Computed values

diamond cubic Si [Fd-3m, cubic], Ru(i) defect, charge 0, spin 1, about Td symmetry, nucleus: Si with 4 Si at 2.35 to 2.36 Å, 5.93 Å from the atom with the most spin, mean of 12 alike
functional: HSE06 hybrid DFT
remark: the isotropic part lacks core polarization
²⁹Si A-tensor principal component of least magnitude: -1.79 MHz
²⁹Si principal hyperfine coupling constant (intermediate in magnitude): -1.81 MHz
silicon-29 hyperfine interaction along the principal axis of strongest coupling: -2.68 MHz